Computed values

Silicon-site boron (B_{Si}) in MgBeSi2As4 (space group I-4) was studied in the study of a defect (r2SCAN, against HSE06's band edges), where its dopant E_form (mid-gap Fermi level) equals 1.02 eV.
Within the study of a defect (r2SCAN, against HSE06's band edges, with one trapped carrier's self-interaction removed), B on C's site in NaSc(CO3)2 (space group R-3) is found to have a dopant E_form (mid-gap Fermi level) of 0.10 eV.